First-principles data

Crystal; Symmetry; Method; Remark; Result
ZrBaSb2O8; P-3m1; DFT (PBEsol); -; enthalpy of formation -2.04 eV per atom
Sr2As2O2Te2Se; C2/m; r2SCAN meta-GGA; doubtful: the cell and its end members may not have kept one structure; mixing energy relative to Sr2As2O2Te3 and Sr2As2O2Se3 in the C2/m structure -6.454 meV/atom